Relaxed structures from a DFT study of interstitial Pt in Al2O3 (R-3c)

They can include metastable forms, forms that only their symmetry keeps from distorting, and reference structures, such as a clean host or a free molecule. Many lattices were held, and may come from another functional. Learned potentials proposed many of the starting structures, and made any amorphous part.

A supercell with the defect (76 Al, 114 O and 1 Pt atoms, charge +4), relaxed in r2SCAN:
191
Lattice="4.7596 10.9917 -4.3321 7.1393 -9.6178 -4.3321 -11.8989 -1.374 -4.3321" pbc="T T T"
Al 0.027 -0.021 -11.047
Al 0.004 -2.76 -10.578
Al 2.384 1.385 -10.582
Al -2.38 1.374 -10.353
O -3.104 -2.866 -9.754
O 4.026 -1.258 -9.756
O 1.465 0.005 -9.754
O 4.042 1.27 -9.762
O 1.655 2.866 -9.754
O -3.116 5.388 -9.754
O -3.105 -5.393 -9.743
O -0.921 -4.125 -9.737
O 1.649 -2.856 -9.747
O -0.716 -1.27 -9.746
O -3.312 -0.017 -9.712
O 6.197 -0.022 -9.741
O -0.709 1.261 -9.712
O -3.118 2.877 -9.712
O -0.922 4.136 -9.746
Al -4.745 -5.474 -8.896
Al -0.001 -5.486 -8.906
Al -2.368 -1.406 -8.91
Al 2.386 -1.372 -8.915
Al 7.121 -1.387 -8.892
Al 4.734 2.75 -8.895
Al -4.793 2.754 -8.91
Al 0.022 2.774 -8.91
Al -2.385 6.874 -8.915
Al -4.705 -8.18 -8.357
Al -2.375 -4.127 -8.414
Al 2.368 -4.099 -8.433
Al 9.547 -0.079 -8.357
Al -4.781 -0.026 -8.419
Al 0.033 -0.006 -8.419
Al 4.75 0.005 -8.423
Al 2.381 4.128 -8.413
Al -2.391 4.153 -8.419
Al -4.759 8.233 -8.422
O -3.866 -9.621 -7.599
O -1.662 -8.355 -7.585
O 0.699 -6.752 -7.588
O -4.011 -6.73 -7.571
O -6.211 -5.503 -7.598
O -1.457 -5.49 -7.572
O 3.346 -5.504 -7.573
O -4.028 -4.229 -7.582
O 0.741 -4.24 -7.566
O 5.498 -4.242 -7.588
O -6.413 -2.639 -7.591
O -1.644 -2.64 -7.574
O 3.118 -2.637 -7.585
O 7.874 -2.628 -7.585
O -3.837 -1.388 -7.582
O 0.93 -1.374 -7.575
O 5.691 -1.363 -7.586
O 10.456 -1.405 -7.571
O -6.414 -0.118 -7.575
O -1.642 -0.129 -7.616
O 3.112 -0.112 -7.591
O 7.88 -0.085 -7.599
O -4.05 1.486 -7.616
O 0.741 1.493 -7.582
O 5.491 1.495 -7.598
O -6.224 2.743 -7.574
O 3.297 2.748 -7.582
O -1.447 2.764 -7.616
O -4.043 4.017 -7.582
O 0.728 4.018 -7.575
O 5.454 4.014 -7.571
O -6.408 5.603 -7.582
O -1.655 5.614 -7.575
O 3.103 5.605 -7.572
O -3.838 6.873 -7.591
O 0.921 6.883 -7.566
O -6.42 8.13 -7.598
O -1.654 8.141 -7.585
O -4.046 9.732 -7.586
O -6.359 -8.345 -7.508
O 10.232 1.436 -7.508
O 8.027 2.787 -7.508
Al -2.38 1.374 -6.976
Al -4.768 -2.758 -6.751
Al 2.393 1.372 -6.751
Al -4.764 5.508 -6.751
Al -2.367 -6.861 -6.725
Al -7.135 -6.836 -6.715
Al 2.265 -6.753 -6.747
Al 9.52 -2.763 -6.725
Al 0.012 -2.746 -6.747
Al 4.761 -2.698 -6.747
Al -7.144 1.363 -6.746
Al 7.108 1.361 -6.715
Al -0.008 5.505 -6.746
Al 4.746 5.502 -6.725
Al -2.424 9.594 -6.747
Al 2.221 -9.659 -6.25
Al -7.152 -1.383 -6.272
Al -2.385 -1.408 -6.282
Al 2.394 -1.381 -6.272
Al -4.786 2.769 -6.282
Al 0.031 2.761 -6.282
Al -2.381 6.885 -6.272
Al -4.751 -5.486 -6.246
Al -0.042 -5.469 -6.249
Al 4.804 -5.338 -6.25
Al 7.147 -1.383 -6.25
Al -9.475 2.771 -6.249
Al 4.747 2.75 -6.246
Al 2.378 6.82 -6.249
Al 7.128 6.868 -6.25
O -3.159 0.101 -5.489
O -0.888 1.335 -5.488
O -3.092 2.686 -5.489
O 3.939 -9.666 -5.392
O 6.401 -8.244 -5.391
O 1.68 -8.098 -5.424
O -0.917 -6.863 -5.411
O 3.939 -6.823 -5.391
O -3.106 -5.605 -5.405
O 1.663 -5.603 -5.409
O 6.426 -5.649 -5.423
O -5.491 -4.014 -5.415
O -0.733 -3.996 -5.411
O 4.022 -3.981 -5.409
O -8.063 -2.754 -5.424
O 6.218 -2.761 -5.431
O -3.308 -2.741 -5.398
O 1.453 -2.739 -5.412
O -10.218 -1.492 -5.408
O -5.509 -1.514 -5.426
O -0.746 -1.462 -5.397
O 4.036 -1.483 -5.424
O -7.858 0.111 -5.412
O 1.685 0.108 -5.425
O 6.411 0.104 -5.422
O -10.444 1.361 -5.409
O -5.653 1.377 -5.397
O 3.842 1.374 -5.415
O -7.854 2.633 -5.41
O 1.648 2.627 -5.399
O 6.398 2.629 -5.415
O -5.479 4.235 -5.399
O -0.74 4.207 -5.397
O 4.027 4.234 -5.405
O -3.317 5.527 -5.426
O 1.448 5.485 -5.41
O 6.209 5.495 -5.422
O -0.735 6.749 -5.412
O 4.022 6.759 -5.411
O 1.642 8.364 -5.408
O 6.398 8.362 -5.43
O 3.794 9.625 -5.423
Al -2.388 -4.128 -4.574
Al 2.378 -4.099 -4.56
Al -4.814 -0.064 -4.639
Al -9.498 -0.009 -4.56
Al 0.082 -0.015 -4.639
Al 4.758 -0.006 -4.583
Al 2.389 4.117 -4.574
Al -2.408 4.201 -4.639
Al 4.771 8.22 -4.563
Al -2.38 1.374 -4.534
Al 4.76 -8.244 -4.131
Al -4.774 -2.769 -4.101
Al 0.002 -2.771 -4.104
Al 4.768 -2.742 -4.091
Al -7.16 1.383 -4.104
Al 2.405 1.372 -4.101
Al 0.019 5.509 -4.104
Al 4.753 5.494 -4.081
Al 2.298 -6.855 -4.025
O 3.126 -5.407 -3.267
O 0.927 -4.131 -3.252
O -1.642 -2.889 -3.256
O 3.113 -2.874 -3.254
O 0.717 -1.266 -3.256
O -6.214 0.012 -3.256
O -1.559 -0.048 -3.273
O 3.296 -0.008 -3.253
O -4.021 1.373 -3.274
O -1.559 2.796 -3.273
O 0.943 4.145 -3.255
O -4.046 -1.221 -3.241
O 0.7 1.228 -3.241
O 3.097 2.852 -3.234
O 3.113 5.381 -3.24
Al -2.423 -1.532 -2.414
Al 2.422 -1.401 -2.415
Al 0.159 2.789 -2.415
Pt -2.38 1.373 -2.166
Al 0.115 -0.117 -1.917
